Task: estimate the BEEF-vdW against the same mixture result for rhombohedral Ta2Be2C3 (space group R-3m, No. 166) (compare: mixture).
Answer: reaction energy for formation from competing phases with the BEEF-vdW functional 19 meV/atom

Q: What does BEEF-vdW against the same mixture give for rhombohedral NaAl(CO3)2 (space group R-3, No. 148) (compare: mixture)?
A: The reaction energy for formation from competing phases with the BEEF-vdW functional is -14 meV/atom.

Task: estimate the BEEF-vdW against the same mixture result for monoclinic Cs4Sn2S5 (space group Cm, No. 8) (compare: mixture).
Answer: reaction energy for formation from competing phases with the BEEF-vdW functional 9 meV/atom

Q: What does BEEF-vdW against the same mixture give for triclinic LiMgBeH5 (space group P-1, No. 2) (compare: mixture)?
A: The reaction energy for formation from competing phases with the BEEF-vdW functional is 4 meV/atom.

Q: What does BEEF-vdW against the same mixture give for Li2Ca5B2N6 (space group P2/m) (compare: mixture)?
A: The reaction energy for formation from competing phases with the BEEF-vdW functional is 46 meV/atom.

Q: What does BEEF-vdW against the same mixture give for γ-CuBr (compare: mixture) (remark: relaxed again to a volume 11% larger than its try's)?
A: The reaction energy for formation from competing phases with the BEEF-vdW functional is 42 meV/atom.

Task: estimate the BEEF-vdW against the same mixture result for monoclinic ZrTa3N2 (space group Pc, No. 7) (compare: mixture).
Answer: reaction energy for formation from competing phases with the BEEF-vdW functional 51 meV/atom

Q: What does BEEF-vdW against the same mixture give for tetragonal Li3NiOF3 (space group P4/mmm, No. 123) (compare: mixture)?
A: The reaction energy for formation from competing phases with the BEEF-vdW functional is 65 meV/atom.

Q: What does BEEF-vdW against the same mixture give for orthorhombic PbGeF8 (space group Cmmm, No. 65) (compare: mixture) (remark: relaxed again to an a axis 9% longer than its try's)?
A: The reaction energy for formation from competing phases with the BEEF-vdW functional is -7 meV/atom.

Task: estimate the BEEF-vdW against the same mixture result for U5N4S (space group R-3m) (compare: mixture).
Answer: reaction energy for formation from competing phases with the BEEF-vdW functional 44 meV/atom

Task: estimate the BEEF-vdW against the same mixture result for tetragonal NbF4 (space group I4/mmm, No. 139) (compare: mixture).
Answer: reaction energy for formation from competing phases with the BEEF-vdW functional 33 meV/atom

Q: What does BEEF-vdW against the same mixture give for cubic NaCaAl4 (space group F-43m, No. 216) (compare: mixture)?
A: The reaction energy for formation from competing phases with the BEEF-vdW functional is 49 meV/atom.